Mg₂Si [Fm3̄m, #225], biaxial ε_∥ = -1.5%, (110) plane by B3LYP → theoretical minimum direct band gap 2.994 eV, elastic strain energy 4.187 meV/atom, mean biaxial stress (tension positive) -2.143 GPa [experiment: unstrained Mg2Si (fluorite, Fm-3m): smallest direct gap 2.1 eV (Γ15 to Γ1 transition, from optical spectra)]
RbHS [P2₁/m, #11], biaxial ε_∥ = +1.5%, (010) plane by DFT-HSE06 → theoretical minimum direct band gap 4.191 eV
half-Heusler NbIrGe [F-43m] by DFT-HSE06 → theoretical minimum direct band gap 2.007 eV, hole conductivity effective mass (directional harmonic mean) 0.614 m_0
NaLuTe₂ [R3̄m, #166] by DFT-HSE06 → theoretical minimum direct band gap 3.257 eV
Cs₃Na₃P₂ [R3̄m, #166] by v2-sregTM → theoretical minimum direct band gap 0.647 eV
InGaAl2N4 [I-42m] by GW (G₀W₀@r²SCAN) → theoretical minimum direct band gap 3.311 eV
KBaSb [P6₃/mmc, #194] by DFT-HSE06 → theoretical minimum direct band gap 0.611 eV, hole conductivity effective mass (directional harmonic mean) 0.187 m_0
CsCl₂ [I4/mmm, #139], [100] axis strained by -1.5%, remaining dimensions unchanged by DFT-HSE06 → theoretical minimum direct band gap 3.337 eV
AgIn2PS2 [I-4m2] by DFT-HSE06 → theoretical minimum direct band gap 1.211 eV
TlF [P4/nmm, #129], under 0.5 GPa pressure by vdW-DF3-opt2 → theoretical minimum direct band gap 2.811 eV
NaBaLaBr₆ [P3, #143] by DFT-HSE06 → theoretical minimum direct band gap 5.150 eV, G_Hill 12.92 GPa, Hill-averaged Young's modulus 33.69 GPa, single-crystal elastic constant C11 42.51 GPa, single-crystal elastic constant C12 19.29 GPa, single-crystal elastic constant C13 22.98 GPa
Rb₂TeO₄ [I4/mmm, #139] by RS-DDH → theoretical minimum direct band gap 4.808 eV
Na₄ZnAs₂ [R3̄m, #166], (0001) plane strained biaxially by -2.4%, remaining dimensions unchanged by DFT-HSE06 → theoretical minimum direct band gap 1.374 eV, elastic strain energy 5.871 meV/atom, mean biaxial stress (tension positive) -1.520 GPa
LuScGe₂O₇ [C2, #5] by DFT (LDA) → theoretical minimum direct band gap 4.036 eV
Cs₂HgGeS₄ [C2, #5], lattice fixed to that of Cs₂HgSnS₄ by TPSSh → theoretical minimum direct band gap 2.813 eV
Mg₂ZnO₃ [Cc, #9] by evGW0@r²SCAN → theoretical minimum direct band gap 5.068 eV
Rb4Li2BiSb [Amm2], +1.5% uniaxial strain along [001] by evGW0@PBEsol → theoretical minimum direct band gap 1.379 eV
Ag₂CaGeCl₆ [R3, #146] by DFT-r2SCAN → theoretical minimum direct band gap 3.629 eV
HfPt₂SSe₅ [P3m1, #156], lattice fixed to that of TiPt₂SSe₅ by r²SCAN+D3(BJ) → theoretical minimum direct band gap 0.995 eV
Na3TaS4 [P-43m] by WC → theoretical minimum direct band gap 3.407 eV
tetragonal scheelite BiVO₄, biaxial ε_∥ = +3%, (110) plane by DFT-HSE06 → theoretical minimum direct band gap 3.574 eV
chalcopyrite ZnSnP2 [I-42d], +2.4% biaxial strain in the (100) plane, other dimensions held by PBEsol+D3(BJ) → theoretical minimum direct band gap 0.480 eV [experiment: unstrained ZnSnP2 (I-42d): band gap 1.66 eV]
NaSbSe2 [R-3m] by DFT (LDA) → theoretical minimum direct band gap 0.813 eV [experiment: NaSbSe2 (Fm-3m): band gap 1.3 eV (298 K, approximate)]
RbAu₃Si [R3m, #160], biaxial ε_∥ = +1.5%, (112̄0) plane by DFT-HSE06 → theoretical minimum direct band gap 0.313 eV, elastic strain energy 2.937 meV/atom, mean biaxial stress (tension positive) 1.302 GPa